Simulation summary

splitting of surface-bound Al(CH3) into one aluminum adatom and adsorbed CH3 on the (10-11) face of ruthenium
functional: harmonic transition-state theory on optB88-vdW//rev-vdW-DF2
remark: the same calculation in rev-vdW-DF2 missed its lab check on barriers
log10 of the forward rate constant in s⁻¹ (200 °C): 4.8
log10 of the forward rate constant in s⁻¹ (300 °C): 5.9
log10 of the forward rate constant in s⁻¹ (400 °C): 6.8
log10 of the backward rate constant in s⁻¹ (300 °C, per site at unit coverages): 6.7

surface step MoCl4* + B* → MoCl3* + BCl* on the (321) face of molybdenum
functional: harmonic transition-state theory on rev-vdW-DF2
remark: this method missed its lab check on barriers; a lower path, on which other bonds change too, may exist; a reactant or product has no intact minimum
log10 of the forward rate constant in s⁻¹ (200 °C, per site at unit coverages): 1.4
log10 of the forward rate constant in s⁻¹ (300 °C, per site at unit coverages): 3.2
log10 of the forward rate constant in s⁻¹ (400 °C, per site at unit coverages): 4.6

CH3NHC* dissociation to CH3NC* + H* at the (111) surface of iridium
functional: harmonic transition-state theory on RPBE//rev-vdW-DF2
log10 of the forward rate constant in s⁻¹ (200 °C): -1.7
log10 of the forward rate constant in s⁻¹ (300 °C): 0.7
log10 of the forward rate constant in s⁻¹ (400 °C): 2.4
log10 of the backward rate constant in s⁻¹ (300 °C, per site at unit coverages): 0.0

AlF* + * → Al* + F* on Rh(111), with * a surface site
functional: harmonic transition-state theory on r2SCAN+rVV10//rev-vdW-DF2
remark: the same calculation in rev-vdW-DF2 missed its lab check on barriers; the slab's lower magnetic state isn't used
log10 of the forward rate constant in s⁻¹ (200 °C): -11.5
log10 of the forward rate constant in s⁻¹ (300 °C): -7.3
log10 of the forward rate constant in s⁻¹ (400 °C): -4.3
log10 of the backward rate constant in s⁻¹ (300 °C, per site at unit coverages): 11.1
log10 of the reaction probability per collision from the gas (300 °C): 0.0